PaO2 in Fm-3m, Nb substituting for Pa, 1 in 8; PBEsol+SOC; N(E) within ~0.4 eV of EF: 0.875 states/eV per atom
Cu1 Ir4 in I4/m, Ag-for-Cu substitution (AgCu), substitution level 1/8; r²SCAN; N(E) within ~0.4 eV of EF: 0.890 states/eV per atom
(010)-oriented Cs2 Sb1 Tl1 surface in Imm2, 9.4 Å thick; r²SCAN; CBM depth below vacuum: 1.84 eV
Ba3 In2 P4 in C2/m; r²SCAN; E_form: -0.97 eV atom⁻¹
Ba2AgAuAs2 in P-6m2, neutral Ba vacancy, 24-atom cell; GGA-PBEsol; N(E) within ~0.4 eV of EF: 0.382 states/eV per atom
(110)-oriented Co4 Ni1 Pt5 surface in P4/mmm, 3.8 Å thick; r²SCAN; γ_surf: 2.18 J/m2
(010)-oriented Bi1 Ca2 Pd2 surface in C2/c, 11.3 Å thick; r²SCAN; WF: 3.54 eV
O6 Sc1 Sr2 Ti1 in C2/m; GGA-PBEsol; N(E) within ~0.4 eV of EF: 0.620 states/eV per atom; spin polarization P close to the Fermi level: -27.88 %; maximum local spin moment: 0.148 Bohr magnetons
(110)-oriented Ca1 Zn1 surface in Pm-3m, 5.1 Å thick; r2SCAN+rVV10; N(E) within ~0.2 eV of EF: 0.716 states/eV per atom
Fe5 Mn2 Ni7 in P4/mmm, Ag-for-Ni substitution (AgNi) (site 2 of 4), 14.3% Ag-doped; optB88-vdW (remark: doubtful); total magnetization of the cell: 19.26 Bohr magnetons
ordered HfS1.2Te0.8 in P3m1, P-for-S substitution (PS) (site 2 of 6), substitution level 1/18; LDA (remark: doubtful: it includes the strain energy of another functional's geometry); substitutional energy: 2.59 eV
Ba1 Ga1 Ge1 in P6_3/mmc, Sr-for-Ba substitution (SrBa) (site 2 of 2), substitution level 1/12; GGA-PBEsol; substitutional energy: 0.07 eV
Mg1 S4 Sn1 Tl2 in I-42m, Ti-for-Sn substitution (TiSn), substitution level 1/4; LDA (remark: doubtful: it includes the strain energy of another functional's geometry); substitutional energy: -2.63 eV
(11-20)-oriented Cs1 Te1 Tl1 surface in P3m1, 12.4 Å thick; LDA (remark: doubtful: it includes the strain energy of another functional's geometry); γ_surf: 0.23 J/m2
Ca1 Ni1 Si2, slab model of the (11-20) surface, around 8 Å in thickness, indices relative to the ordered structure's axes, outermost Ca exchanged for Ba; r²SCAN; WF: 2.56 eV
ordered In0.25Ga0.75Te0.25Se0.75 in Cm, freestanding sheet, 1 layer thick; MACE-MPA-0+D3(BJ) (machine-learned potential); E_form: -0.42 eV atom⁻¹
(101)-oriented Ge1 Nb1 Ti1 surface in P4/nmm, 9.7 Å thick; HSE06; N(E) within ~0.2 eV of EF: 0.670 states/eV per atom
Al6PAs5 in C2, (100) surface, 17.9 Å film; HSE06; mean nearest-neighbour (NN) spacing: 2.415 Å; separation of the film's two opposite outermost atomic planes: 16.41 Å; minimum interatomic distance: 2.344 Å
(010)-oriented F6 In1 Ti1 Tl1 surface in Cm, 12.1 Å thick; GGA-PBEsol; ionization potential: 6.56 eV
(100)-oriented Ir1 Rh2 Zn1 surface in I-4m2, 5.7 Å thick; HSE06; theoretical bandgap energy: 0.00 eV
Mo2 P3 in P-6m2, neutral missing Mo atom (VMo), supercell of 35 atoms; r²SCAN; avg. 1NN radial relaxation around the defect (+ outward, − inward): -0.100 Å; max. displacement of host atoms: 0.174 Å
Hg3ZnS4 in Cm; r2SCAN+rVV10; E_form: -0.43 eV atom⁻¹
Mg1 Sc1 Zn3 in P2_1/m, neutral missing Zn atom (VZn) (9-fold site), 40 atoms per supercell, pure elements as reference; r2SCAN+D3(BJ) (remark: doubtful: it includes the strain energy of another functional's geometry); defect formation energy: 1.26 eV
distrontium cuprate in Immm, Si-for-Cu substitution (SiCu), substitution level 1/5; optPBE-vdW; N(E) within ~0.4 eV of EF: 0.145 states/eV per atom